DFT results

crystal	space group	system	method	remark	result
Cu₂HgSiTe₂S₂	C2	missing Te atom	r²SCAN with HSE06 band edges	-	(0/−1) thermodynamic transition level above the valence band edge 0.83 eV; (0/−1) thermodynamic transition level below the conduction band edge 0.18 eV
ordered Hf₀.₅Zr₀.₅O₂	Pc	Al–Ga defect pair (Al_Zr–Ga_Hf), modeled as an ordered alloy	PBE0	some electrons of Al_Zr–Ga_Hf(-4) may be the host's own; the host may rearrange around Al_Zr–Ga_Hf(-4)	(−2/−4) thermodynamic transition level above the valence band edge 5.80 eV
LaPdSbO₆	P312	Sb-on-Pd antisite	r²SCAN with HSE06 band edges	further charges may be stable	(+1/0) thermodynamic transition level above the valence band edge 2.52 eV; (+1/0) thermodynamic transition level below the conduction band edge 1.03 eV
alpha-quartz silicon(IV) oxide	-	N–N defect pair (N_O–N_O)	DFT (r2SCAN)	the host may rearrange around N_O–N_O(+3); N_O–N_O(+3) may not be converged; the host may rearrange around N_O–N_O(+2)	(+3/+2) thermodynamic transition level above the valence band edge -0.17 eV
Rb₂MoO₂F₄	Ama2	O-on-F antisite, 4b site (0.25, 0.02, 0.46)	r²SCAN with HSE06 band edges	further charges may be stable	(0/−1) thermodynamic transition level above the valence band edge 2.27 eV; (0/−1) thermodynamic transition level below the conduction band edge 2.85 eV
CuMgVO₄	Cmcm	Mo on the vanadium site	r²SCAN with HSE06 band edges	further charges may be stable	(+1/0) thermodynamic transition level above the valence band edge 1.74 eV; (+1/0) thermodynamic transition level below the conduction band edge 0.90 eV
Ba2AsSe3Br	Pnma	F on Se's site, site 8d at 0.21 0.0 0.42	r²SCAN+rVV10 with HSE06 band edges	-	(+1/0) thermodynamic transition level above the valence band edge 0.92 eV; (+1/0) thermodynamic transition level below the conduction band edge 1.67 eV; (0/−1) thermodynamic transition level above the valence band edge 1.51 eV; (0/−1) thermodynamic transition level below the conduction band edge 1.08 eV
stibnite diantimony trisulfide	-	Te on the Sb site, Wyckoff 4c, x = 0.03, y = 0.25, z = 0.17	r²SCAN+rVV10 with HSE06 band edges	-	(+1/−1) thermodynamic transition level above the valence band edge 1.03 eV; (+1/−1) thermodynamic transition level below the conduction band edge 0.79 eV
α-divanadium pentoxide	-	Cl on the O site, 4e site (0.25, 0.1, 0.49)	r²SCAN+rVV10 with HSE06 band edges	further charges may be stable	(+1/0) thermodynamic transition level above the valence band edge 2.76 eV; (+1/0) thermodynamic transition level below the conduction band edge 0.50 eV
VRuAs	F-43m	C on As's site	r²SCAN with HSE06 band edges	further charges may be stable	(+1/−1) thermodynamic transition level above the valence band edge 0.42 eV; (+1/−1) thermodynamic transition level below the conduction band edge 0.75 eV
ordered Ge₀.₇₅Si₀.₂₅O₂	P3₂21	H interstitial	DD-RSH-CAM	-	(+1/−1) thermodynamic transition level above the valence band edge 6.71 eV; (+1/−1) thermodynamic transition level below the conduction band edge 2.37 eV
CdI2-type hafnium(IV) selenide	-	missing Se atom	r²SCAN+rVV10 with HSE06 band edges	further charges may be stable	(+2/+1) thermodynamic transition level above the valence band edge 1.11 eV; (+2/+1) thermodynamic transition level below the conduction band edge 0.05 eV; (+1/0) thermodynamic transition level above the valence band edge 1.14 eV; (+1/0) thermodynamic transition level below the conduction band edge 0.01 eV